Mo(110), with half a layer of O in threefold hollows (2×1), surface Mo atom (bonded to O and 10 Mo, and to S of the adsorbate; 1.1 Å below the adsorbate-free surface's top heavy atom) beside reacted MeSH (split into CH3S (on Mo) and H (on Mo)), coverage 0.89 per nm² by r2SCAN ΔSCF on r2SCAN+rVV10 geometries (remark: its lab check passed, but had no case like this; other products may be lower) → Fermi-referenced Mo 3d5/2 XPS binding energy calibrated to a single measured peak 228.11 eV, Mo 3d5/2 BE shift from the substrate signal 0.22 eV, Mo 3d5/2 CLS in the initial-state approximation, relative to the substrate peak 0.31 eV, core-hole screening contribution to the Mo 3d5/2 BE shift relative to the substrate signal -0.09 eV